Formula & Space group & Case & Functional & Density of states N(E) averaged over approximately E$_{F}$ ± 0.4 eV [states/eV per atom] \\
\hline
In4N3P & P3m1 & neutral N vacancy (site 3 of 3), 32-atom cell & SG4 & 0.150 \\